Calculated properties

r2SCAN run on fluorine substituting for oxygen in amorphous indium zinc oxide with In:Zn = 2:1, site: O, original first shell: 3 In at 2.11/2.14/2.16 Å + 1 Zn at 2.39 Å (remark: a learned potential made the glass; not checked against measurements; one site in one model) finished: Fermi level, counted upwards from the conduction band minimum, at which the ion takes two electrons and parts into a neutral O vacancy and a distant ion (charge +1) = 1.50 eV
HSE06 run on substitutional F at the O site in a-InGaZnO with In:Ga:Zn = 3:1:2, O site, d(Zn–O) = 1.93, 1.94 Å and d(In–O) = 2.05 Å in the defect-free cell (remark: a learned potential made the glass; not checked against measurements; one site in one model) finished: Fermi level, counted upwards from the conduction band minimum, at which the ion takes two electrons and parts into a neutral O vacancy and a distant ion (charge +1) = 0.72 eV
DD-PBE0 run on substitutional Cl at the O site in a-InGaZnO with In:Ga:Zn = 4:2:3, 3-fold O site, pre-defect bonds to In of 2.07/2.10/2.17 Å (remark: a learned potential made the glass; not checked against measurements; one site in one model) finished: Fermi level, counted upwards from the conduction band minimum, at which the ion takes two electrons and parts into a neutral O vacancy and a distant ion (charge +1) = 0.37 eV
r2SCAN run on F on O's site in amorphous InGaZnO4, at an O site originally bonded to Ga at 1.89 Å, Zn at 2.07 Å, In at 2.13 Å, Zn at 2.15 Å (remark: a learned potential made the glass; not checked against measurements; one site in one model) finished: Fermi level, counted upwards from the conduction band minimum, at which the ion takes two electrons and parts into a neutral O vacancy and a distant ion (charge +1) = 0.87 eV
HSE06 run on F on O's site in amorphous In-Ga-Zn oxide (In:Ga:Zn = 5:1:6), at an O site originally bonded to Zn at 1.90 Å, Zn at 1.93 Å, In at 2.09 Å (remark: a learned potential made the glass; not checked against measurements; one site in one model; includes a lasting rearrangement of the glass) finished: Fermi level, counted upwards from the conduction band minimum, at which the ion takes two electrons and parts into a neutral O vacancy and a distant ion (charge +1) = 0.82 eV
DD-PBE0 run on F on O's site in amorphous In-Ga-Zn oxide (In:Ga:Zn = 2:3:1), at an O site originally bonded to Ga at 1.94 Å, Ga at 2.06 Å, In at 2.23 Å, In at 2.37 Å (remark: a learned potential made the glass; not checked against measurements; one site in one model) finished: Fermi level, counted upwards from the conduction band minimum, at which the ion takes two electrons and parts into a neutral O vacancy and a distant ion (charge +1) = 0.44 eV
HSE06 (relaxed in HSE06) run on one F atom replacing one O atom in a-Ga2O3, 3-fold O site, pre-defect bonds to Ga of 1.81/1.87/1.92 Å (remark: a learned potential made the glass; not checked against measurements; one site in one model) finished: Fermi level, counted upwards from the conduction band minimum, at which the ion takes two electrons and parts into a neutral O vacancy and a distant ion (charge +1) = -0.09 eV
HSE06 (relaxed in HSE06) run on fluorine substituting for oxygen in amorphous indium zinc oxide with In:Zn = 5:1, 3-fold O site, pre-defect bonds to In of 2.06/2.13/2.24 Å (remark: a learned potential made the glass; not checked against measurements; one site in one model) finished: Fermi level, counted upwards from the conduction band minimum, at which the ion takes two electrons and parts into a neutral O vacancy and a distant ion (charge +1) = 0.84 eV
HSE06 (relaxed in HSE06) run on fluorine substituting for oxygen in amorphous indium zinc oxide with In:Zn = 1:2, 4-fold O site, pre-defect Zn–O distances 1.88/1.92/1.94/2.12 Å (remark: a learned potential made the glass; not checked against measurements; one site in one model) finished: Fermi level, counted upwards from the conduction band minimum, at which the ion takes two electrons and parts into a neutral O vacancy and a distant ion (charge +1) = 0.66 eV
DD-PBE0 run on chlorine substituting for oxygen in amorphous gallium zinc oxide with Ga:Zn = 5:1, O site, first shell in the undefected cell: 2 Ga at 1.90, 1.92 Å + 2 Zn at 2.01, 2.12 Å (remark: a learned potential made the glass; not checked against measurements; one site in one model) finished: Fermi level, counted upwards from the conduction band minimum, at which the ion takes two electrons and parts into a neutral O vacancy and a distant ion (charge +1) = -0.81 eV
HSE06 run on substitutional Cl at the O site in a-InGaZnO with In:Ga:Zn = 1:3:6, oxygen position formerly bound to one zinc atom at 2.15 Å and three indium atoms at 2.12, 2.29 and 2.41 Å (remark: a learned potential made the glass; not checked against measurements; one site in one model; includes a lasting rearrangement of the glass) finished: Fermi level, counted upwards from the conduction band minimum, at which the ion takes two electrons and parts into a neutral O vacancy and a distant ion (charge +1) = 0.72 eV
DD-PBE0 run on substitutional F at the O site in a-InGaZnO with In:Ga:Zn = 4:1:1, 3-fold O site, pre-defect bonds to In of 2.07/2.10/2.23 Å (remark: a learned potential made the glass; not checked against measurements; one site in one model; includes a lasting rearrangement of the glass) finished: Fermi level, counted upwards from the conduction band minimum, at which the ion takes two electrons and parts into a neutral O vacancy and a distant ion (charge +1) = 0.50 eV